Computed values

## Ge-Si hydrolysis step in acidic wet etching of SiGe (modeled by the GeH<sub>2</sub>(SiH<sub>3</sub>)-SiH<sub>3</sub> cluster) with aqueous H<sub>3</sub>O⁺, reactants plus 3 explicit H2O, etchant conc. 1 M, direct non-adduct route
r2SCAN-D4/SMD//B3LYP-D4 results
remark: this method missed its lab check; ωB97M-V's barriers for Ge and SiGe are far above those from measured etch rates
Gibbs energy barrier at 25 °C (largest rise from the reactants or any minimum reached first): 190.6 kJ/mol
log10 of the Eyring rate per bond in s⁻¹ (25 °C, 1 mol/L of etchant): -20.6

## Si–O bond cleavage in Si(OSiH<sub>3</sub>)<sub>2</sub>(OCH<sub>3</sub>)-OSiH<sub>3</sub> (a cluster model of SiO<sub>2</sub>) by HF in aqueous solution, microsolvated by 3 extra waters, 1 mol/L etchant, associative route
ωB97M-V/SMD//B3LYP-D4 results
remark: this method missed its lab check
Gibbs energy barrier at 25 °C (largest rise from the reactants or any minimum reached first): 65.6 kJ/mol
log10 of the Eyring rate per bond in s⁻¹ (25 °C, 1 mol/L of etchant): 1.3
log10 of the second-order Eyring rate constant per bond in L mol⁻¹ s⁻¹ (25 °C, dilute limit): 1.3

## HCl-assisted H<sub>2</sub>O<sub>2</sub> oxidation of the Si-Si bond of the Si model cluster Si(SiH<sub>3</sub>)<sub>2</sub>(OH)-SiH<sub>3</sub> in aqueous solution, 3 further explicit waters, etchant at 1 mol/L, its parts already together, an alternative to the lowest path found, one-step oxidation
ωB97M-V/SMD//B3LYP-D4 results
remark: this method missed its lab check; probably too high, as this functional overestimates saddles with a long O-O bond
Gibbs energy barrier at 25 °C (largest rise from the reactants or any minimum reached first): 130.4 kJ/mol

## reaction Si(SiH<sub>3</sub>)(OH)<sub>2</sub>-SiH<sub>3</sub> + HCl (Si-Si cleavage, aqueous, Si cluster model), with 3 extra waters treated explicitly, 1 mol L⁻¹ preassembled etchant, direct pathway involving no adduct
ωB97M-V/C-PCM//B3LYP-D4 results
remark: this method missed its lab check
Gibbs energy barrier at 25 °C (largest rise from the reactants or any minimum reached first): 112.9 kJ/mol
log10 of the Eyring rate per bond in s⁻¹ (25 °C, 1 mol/L of preassociated etchant): -7.0

## acid-mediated (H<sub>3</sub>O⁺) hydrolytic scission of the Si–O bond in aqueous Si(OH)<sub>3</sub>-OZr(OH)<sub>3</sub> (a molecular model of zirconium silicate), microsolvated by 3 extra waters, 1 mol/L etchant, associative route
LC-ωPBE-D3(BJ)/SMD//B3LYP-D4 results
remark: this method missed its lab check; the metal has fewer neighbors than in many solids, so may react far more easily than its film; the metal may hold too few waters; forms with a further bridge, which can be much lower, were left out
Gibbs energy barrier at 25 °C (largest rise from the reactants or any minimum reached first): 74.8 kJ/mol
log10 of the Eyring rate per bond in s⁻¹ (25 °C, 1 mol/L of etchant): -0.3

## [B(OH)F<sub>2</sub>-F]⁻ + OH⁻ reaction (B–F bond cleavage, aqueous), 3 additional explicit H₂O, etchant at 1 mol L⁻¹, alternative pathway (direct, no adduct) rather than the lowest found
ωB97M-V/SMD//B3LYP-D4 results
remark: this method missed its lab check; continuum solvation is poor at so high a charge
Gibbs energy barrier at 25 °C (largest rise from the reactants or any minimum reached first): 132.2 kJ/mol

## cleavage of the Ge–Si bond by aqueous F⁻ in the Ge(GeH<sub>3</sub>)(SiH<sub>3</sub>)(OH)-SiH<sub>3</sub> cluster model of SiGe, reactants plus 3 explicit H2O, etchant conc. 1 M, direct non-adduct route
r2SCAN-D4/SMD//B3LYP-D4 results
remark: this method missed its lab check; rough, as its top isn't a saddle; ωB97M-V's barriers for Ge and SiGe are far above those from measured etch rates
Gibbs energy barrier at 25 °C (largest rise from the reactants or any minimum reached first): 140.9 kJ/mol
log10 of the Eyring rate per bond in s⁻¹ (25 °C, 1 mol/L of etchant): -11.9

## aqueous SiH<sub>3</sub>-Br + OH⁻ reaction (Si-Br bond broken), reactants plus 3 explicit H2O, etchant conc. 1 M, direct non-adduct route
ωB97M-V/C-PCM//B3LYP-D4 results
remark: this method missed its lab check; rough, as its top isn't a saddle
Gibbs energy barrier at 25 °C (largest rise from the reactants or any minimum reached first): 33.2 kJ/mol
log10 of the Eyring rate per bond in s⁻¹ (25 °C, 1 mol/L of etchant): 7.0

## cleavage of the Si–O bond in Si(CH<sub>3</sub>)(OH)<sub>2</sub>-OSiH<sub>3</sub>, a molecular model of low-k organosilicate glass, by the HF<sub>2</sub>⁻ ion in water, microsolvated by 3 extra waters, 1 mol/L etchant, associative route
ωB97M-V/C-PCM//B3LYP-D4 results
remark: this method missed its lab check
Gibbs energy barrier at 25 °C (largest rise from the reactants or any minimum reached first): 59.8 kJ/mol
log10 of the Eyring rate per bond in s⁻¹ (25 °C, 1 mol/L of etchant): 2.3

## F⁻-promoted hydrolytic rupture of the silicon–silicon bond in a Si(SiH<sub>3</sub>)(OH)<sub>2</sub>-SiH<sub>3</sub> cluster representing silicon in aqueous medium, microsolvated by 3 extra waters, 1 mol/L etchant, associative route
DLPNO-CCSD(T)/CBS//B3LYP-D4 plus ωB97M-V/SMD solvation results
remark: this method missed its lab check
Gibbs energy barrier at 25 °C (largest rise from the reactants or any minimum reached first): 77.8 kJ/mol
log10 of the Eyring rate per bond in s⁻¹ (25 °C, 1 mol/L of etchant): -0.8

## aqueous cleavage of the Si-H bond of Si(SiH3)3-H (a cluster model of silicon) by HF with H3O⁺, with 3 extra waters treated explicitly, 1 mol L⁻¹ preassembled etchant, direct pathway involving no adduct
ωB97M-V/SMD//B3LYP-D4 results
remark: this method missed its lab check
Gibbs energy barrier at 25 °C (largest rise from the reactants or any minimum reached first): 113.8 kJ/mol
log10 of the Eyring rate per bond in s⁻¹ (25 °C, 1 mol/L of preassociated etchant): -7.1

## the aqueous cleavage of the Si-C bond of SiF3-CH3 (a cluster model of a low-k organosilicate) by water, 3 further explicit waters, in pure water, associative path
DLPNO-CCSD(T)/CBS//B3LYP-D4 plus ωB97M-V/SMD solvation results
remark: this method missed its lab check
Gibbs energy barrier at 25 °C (largest rise from the reactants or any minimum reached first): 166.3 kJ/mol
log10 of the Eyring rate per bond in s⁻¹ (25 °C, in pure water): -16.3

## aqueous oxidation of the Si-Si bond of SiF-Si under the dimer of a nine-atom cage cut from Si(100) and capped with H (a cluster model of silicon) by H2O2, stepwise oxidative pathway, 1 M etchant, 3 added explicit waters
LC-ωPBE-D3(BJ)/SMD//B3LYP-D4 results
remark: this method missed its lab check
Gibbs energy barrier at 25 °C (largest rise from the reactants or any minimum reached first): 103.1 kJ/mol
log10 of the Eyring rate per bond in s⁻¹ (25 °C, 1 mol/L of etchant): -5.3

## H<sub>3</sub>O⁺ attack on Si(SiH<sub>3</sub>)(OH)<sub>2</sub>-SiH<sub>3</sub> (a molecular model of silicon) in water with hydrolysis of the Si–Si bond, reactants plus 3 explicit H2O, etchant conc. 1 M, direct non-adduct route
PBE0-D3(BJ)/SMD//B3LYP-D4 results
remark: this method missed its lab check; probably too high, as the hydronium must stay beside the bond
Gibbs energy barrier at 25 °C (largest rise from the reactants or any minimum reached first): 135.3 kJ/mol
log10 of the Eyring rate per bond in s⁻¹ (25 °C, 1 mol/L of etchant): -10.9

## the aqueous cleavage of the Si-Si bond of Si(OH)3-SiH3 (a cluster model of silicon) by water, 4 further explicit waters, in pure water, associative path
ωB97M-V/SMD//B3LYP-D4 results
remark: this method missed its lab check
Gibbs energy barrier at 25 °C (largest rise from the reactants or any minimum reached first): 92.8 kJ/mol
log10 of the Eyring rate per bond in s⁻¹ (25 °C, in pure water): -3.5

## H<sub>3</sub>PO<sub>4</sub>-induced Si–O bond rupture in the HSQ model compound SiH<sub>3</sub>–OSiH<sub>3</sub> in aqueous media, reactants plus 3 explicit H2O, etchant conc. 1 M, direct non-adduct route
LC-ωPBE-D3(BJ)/SMD//B3LYP-D4 results
remark: this method missed its lab check; a lower path may exist
Gibbs energy barrier at 25 °C (largest rise from the reactants or any minimum reached first): 59.1 kJ/mol
log10 of the Eyring rate per bond in s⁻¹ (25 °C, 1 mol/L of etchant): 2.4

## Si–O bond cleavage in SiF<sub>3</sub>-OSi(OH)<sub>3</sub> (a cluster model of SiO<sub>2</sub>) by H<sub>3</sub>PO<sub>4</sub> in aqueous solution, 3 additional explicit water molecules, 1 M etchant, associative pathway, not the lowest path found
ωB97M-V/C-PCM//B3LYP-D4 results
remark: this method missed its lab check
Gibbs energy barrier at 25 °C (largest rise from the reactants or any minimum reached first): 71.0 kJ/mol

## aqueous oxidation of the Si-Si bond of Si(OH)-Si under the dimer of a nine-atom cage cut from Si(100) and capped with H (a cluster model of silicon) by peracetic acid, stepwise oxidative pathway, 1 M etchant, 3 added explicit waters
LC-ωPBE-D3(BJ)/SMD//B3LYP-D4 results
remark: this method missed its lab check
Gibbs energy barrier at 25 °C (largest rise from the reactants or any minimum reached first): 94.9 kJ/mol
log10 of the Eyring rate per bond in s⁻¹ (25 °C, 1 mol/L of etchant): -3.8

## the aqueous cleavage of the Si-As bond of Si(OH)3-AsH2 (a cluster model of arsenic-doped silicon) by water, 3 further explicit waters, in pure water, associative path
r2SCAN-D4/SMD//B3LYP-D4 results
remark: this method missed its lab check
Gibbs energy barrier at 25 °C (largest rise from the reactants or any minimum reached first): 68.5 kJ/mol
log10 of the Eyring rate per bond in s⁻¹ (25 °C, in pure water): 0.8

## hydrolytic cleavage of the Si-O bond in aqueous Si(OSiH<sub>3</sub>)(CH<sub>3</sub>)<sub>2</sub>-OSiH<sub>3</sub> (a cluster representing a low-k OSG dielectric), model with 3 extra explicit waters, reacting associatively in pure water
ωB97M-V/SMD//B3LYP-D4 results
remark: this method missed its lab check
Gibbs energy barrier at 25 °C (largest rise from the reactants or any minimum reached first): 129.4 kJ/mol
log10 of the Eyring rate per bond in s⁻¹ (25 °C, in pure water): -9.9

## aqueous cleavage of the Si-O bond of Si(OH)2-O in the ring Si(OH)2O(SiH2O) (a cluster model of strained SiO2) by F⁻, microsolvated by 3 extra waters, 1 mol/L etchant, associative route
PBE0-D3(BJ)/SMD//B3LYP-D4 results
remark: this method missed its lab check
Gibbs energy barrier at 25 °C (largest rise from the reactants or any minimum reached first): 25.9 kJ/mol
log10 of the Eyring rate per bond in s⁻¹ (25 °C, 1 mol/L of etchant): 8.3

## attack by H<sub>2</sub>O<sub>2</sub>, with retention of its O–O bond, that ruptures the Si–O bond of a Si(OSiH<sub>3</sub>)F<sub>2</sub>-OSiH<sub>3</sub> cluster representing SiO<sub>2</sub> in aqueous medium, microsolvated by 3 extra waters, 1 mol/L etchant, associative route
r2SCAN-D4/SMD//B3LYP-D4 results
remark: this method missed its lab check
Gibbs energy barrier at 25 °C (largest rise from the reactants or any minimum reached first): 69.0 kJ/mol
log10 of the Eyring rate per bond in s⁻¹ (25 °C, 1 mol/L of etchant): 0.7

## Ge–H bond cleavage in the germanium cluster model GeH(GeH<sub>3</sub>)<sub>2</sub>-H by HF<sub>2</sub>⁻ in aqueous solution, reactants plus 4 explicit H2O, etchant conc. 1 M, direct non-adduct route
PBE0-D3(BJ)/SMD//B3LYP-D4 results
remark: this method missed its lab check; ωB97M-V's barriers for Ge and SiGe are far above those from measured etch rates
Gibbs energy barrier at 25 °C (largest rise from the reactants or any minimum reached first): 133.8 kJ/mol
log10 of the Eyring rate per bond in s⁻¹ (25 °C, 1 mol/L of etchant): -10.6

## the aqueous cleavage of the Si-N bond of Si(NH2)3-NHSi(OH)3 (a cluster model of silicon nitride) by OH⁻, 3 further explicit waters, etchant at 1 mol/L, an alternative to the lowest path found, associative path
PBE0-D3(BJ)/SMD//B3LYP-D4 results
remark: this method missed its lab check; ωB97M-V's Si-N barriers are far below those from measured etch rates
Gibbs energy barrier at 25 °C (largest rise from the reactants or any minimum reached first): 56.2 kJ/mol

## aqueous reaction between the F⁻ anion and Si(OH)<sub>3</sub>-C(SiH<sub>3</sub>)<sub>3</sub> (a cluster analogue of SiC or SiCO) that breaks the Si–C linkage, 3 additional explicit water molecules, 1 M etchant, associative pathway, not the lowest path found
r2SCAN-D4/SMD//B3LYP-D4 results
remark: this method missed its lab check
Gibbs energy barrier at 25 °C (largest rise from the reactants or any minimum reached first): 73.4 kJ/mol

## aqueous Si–Si hydrolysis of the silicon model cluster SiH(SiH<sub>3</sub>)F–SiH<sub>3</sub>, model with 3 extra explicit waters, reacting associatively in pure water
PBE0-D3(BJ)/SMD//B3LYP-D4 results
remark: this method missed its lab check
Gibbs energy barrier at 25 °C (largest rise from the reactants or any minimum reached first): 89.6 kJ/mol
log10 of the Eyring rate per bond in s⁻¹ (25 °C, in pure water): -2.9

## oxidation of the Ge–Te bond in the GeTe cluster model GeH<sub>2</sub>(OH)-TeGeH<sub>3</sub> by Br<sub>2</sub> in aqueous solution, 3 extra explicit H2O, [etchant] = 1 M, multistep oxidation, not the lowest path found
ωB97M-V/SMD//B3LYP-D4 results
remark: this method missed its lab check; rough, as a constrained structure stands in for a saddle
Gibbs energy barrier at 25 °C (largest rise from the reactants or any minimum reached first): 42.5 kJ/mol

## aqueous Si-N scission with the HF/H<sub>3</sub>O⁺ pair as the etchant (Si(NH<sub>2</sub>)<sub>3</sub>-NHCH<sub>3</sub> cluster for SiCN), 3 extra explicit H2O, [preassociated etchant] = 1 M, associative mechanism
ωB97M-V/SMD//B3LYP-D4 results
remark: this method missed its lab check; probably overstates the barrier, as another protonated group would leave first; ωB97M-V's Si-N barriers are far below those from measured etch rates
Gibbs energy barrier at 25 °C (largest rise from the reactants or any minimum reached first): 40.3 kJ/mol
log10 of the Eyring rate per bond in s⁻¹ (25 °C, 1 mol/L of preassociated etchant): 5.7

## aqueous cleavage of the Ti-N bond of Ti(NH2)3-NHTi(NH2)3 (a cluster model of a nitrogen-rich nitride of Ti) by F⁻, 3 added explicit waters, c(etchant) = 1 mol/L, via initial addition of the new group to the metal
ωB97M-V/SMD//B3LYP-D4 results
remark: this method missed its lab check; rough, as its top isn't a saddle; the metal has fewer neighbors than in many solids, so may react far more easily than its film; the metal may hold too few waters; ωB97M-V's barriers on metals are below measured ones; forms with a further bridge, which can be much lower, were left out
Gibbs energy barrier at 25 °C (largest rise from the reactants or any minimum reached first): 37.9 kJ/mol
log10 of the Eyring rate per bond in s⁻¹ (25 °C, 1 mol/L of etchant): 6.2

## aqueous B-O scission with the HF/H<sub>3</sub>O⁺ pair as the etchant (B(OH)<sub>2</sub>-OB(OH)<sub>2</sub> cluster for B<sub>2</sub>O<sub>3</sub>), 1 M pre-complexed etchant, +3 explicit H2O, associative route, alternative to the lowest route found
r2SCAN-D4/SMD//B3LYP-D4 results
remark: this method missed its lab check
Gibbs energy barrier at 25 °C (largest rise from the reactants or any minimum reached first): 45.4 kJ/mol

## In-O hydrolysis step in acidic wet etching of In<sub>2</sub>O<sub>3</sub> (modeled by the In(OH)F(H<sub>2</sub>O)-OIn(OH)<sub>2</sub>(H<sub>2</sub>O) cluster) with aqueous H<sub>3</sub>O⁺, 3 extra explicit H2O, [etchant] = 1 M, hydrolysis pathway
r2SCAN-D4/SMD//B3LYP-D4 results
remark: this method missed its lab check; the metal has fewer neighbors than in many solids, so may react far more easily than its film; the metal may hold too few waters; ωB97M-V's barriers on metals are below measured ones; forms with a further bridge, which can be much lower, were left out
Gibbs energy barrier at 25 °C (largest rise from the reactants or any minimum reached first): 51.4 kJ/mol
log10 of the Eyring rate per bond in s⁻¹ (25 °C, 1 mol/L of etchant): 3.8

## cleavage by aqueous HF of the Zr–N bond in a Zr(OH)<sub>3</sub>-NHZr(OH)<sub>3</sub> cluster modeling the oxidized surface of zirconium nitride, 3 added explicit waters, c(etchant) = 1 mol/L, via initial addition of the new group to the metal
LC-ωPBE-D3(BJ)/SMD//B3LYP-D4 results
remark: this method missed its lab check; rough, as its top isn't a saddle; the metal has fewer neighbors than in many solids, so may react far more easily than its film; the metal may hold too few waters; ωB97M-V's barriers on metals are below measured ones; forms with a further bridge, which can be much lower, were left out
Gibbs energy barrier at 25 °C (largest rise from the reactants or any minimum reached first): 51.6 kJ/mol
log10 of the Eyring rate per bond in s⁻¹ (25 °C, 1 mol/L of etchant): 3.7